Crystal & Case & Theory & Remark & Result \\
\hline
gas-phase dissociation nBuOH → CH3CH2CH2CHOH + H & parent molecule: 1-butanol & r2SCAN-D4//ωB97X-D3(BJ) & not checked against measurements & bond dissociation energy at 0 K 3.77 eV \\
the gas-phase dissociative ionization e⁻ + NbMe5 → NbMe4⁺ + CH3 + 2 e⁻ & - & B2GP-PLYP-D3(BJ)//ωB97X-D3(BJ) & not checked against measurements & thermochemical threshold energy at 0 K 8.04 eV \\
OH-terminated α-quartz SiO$_{2}$(0001) (geminal silanols, 9.7 OH/nm²) & etch step (*O)2SiF2 + PF5(g) → (*O)SiF3 + *OPF4 (PF5 breaking the Si-O back bond), 1.44 nm² cell & r2SCAN+rVV10 & so low a frequency is only rough & lower bound on the transition state's imaginary frequency 101 cm-1 \\
indium zinc oxide (amorphous, 1 In per 5 Zn) & In atom (bonded to 5 O; 3.57 Å from the defect) at an O vacancy holding one H (charge -1; as H on metal; the missing O was bonded to 3 In; nearest metals In at 2.1 Å, In at 2.1 Å, In at 2.3 Å, In at 3.5 Å and Zn at 3.5 Å) & r²SCAN & such values missed their lab check, which had only other elements; a learned potential made the glass; it may ionize in a larger cell; metals trap two of the electrons, and in HSE06 such forms are almost never as stable as charge +1 & quadrupole coupling C_Q of ¹¹⁵In -170 MHz; field-gradient asymmetry η 0.68 \\